Calculated properties

W8Ti2ZrHf in #156, +1.2% biaxial strain in the (0001) plane | GGA-PBE | strain perpendicular to the (0001) plane -1.049 %
zinc silicon nitride (ZnSiN2) in #156 | CHGNet 0.3.0 (machine-learned potential) | C44 49.60 GPa | νH 0.356 | longitudinal sound velocity vl (polycrystalline) 6.807 km/s | polycrystalline transverse sound velocity 3.221 km/s | Debye temperature (elastic) 488.2 K